First-principles data

## Pd4Ni [I4/mmm], (001) surface, 9.3 Å film
PBEsol+DMFT results
maximum PM-phase persistent d-shell moment: 0.714 Bohr magnetons
largest instantaneous d-shell magnetic moment: 1.085 Bohr magnetons
quasiparticle mass enhancement: 1.639

## Ti2NbIn [Cmcm], (001) face, 4.7 Å thick film
AM05 results
remark: doubtful: the cells may differ in a second way, such as a distortion that only some of them made, so their differences needn't come from the stated change
electron work function: 3.98 eV

## IrPtSn4 [P4/mmm], (101) face, 11.1 Å thick film
BLYP results
DOS within ~0.2 eV of E_F: 0.305 states/eV per atom

## AgSCO3F3 [R-3], sheet, 1 layer
PBEsol+D3(BJ) results
m_e*: 1.34 m_e

## Sn2Si7C [R3m], N_C center, 1 of 4 replaced
DFT-r2SCAN results
DOS within ~0.4 eV of E_F: 0.130 states/eV per atom

## In2Ga2PAs3 [Pm], neutral P_In center (site 2 of 4), pure-element reservoirs, 32-atom supercell
DFT-PBEsol results
remark: doubtful
ΔE_f: 1.78 eV

## MnRhNiGa [F-43m], (110) surface, 8.3 Å film
r2SCAN+rVV10 results
DOS within ~0.2 eV of E_F: 0.537 states/eV per atom
spin polarisation near the Fermi level: -2.17 %
maximum site-projected spin moment: 4.166 Bohr magnetons

## Ag2GaS3 [Cc], (010) face, 6.0 Å thick film
DFT (LDA) results
DOS within ~0.2 eV of E_F: 0.874 states/eV per atom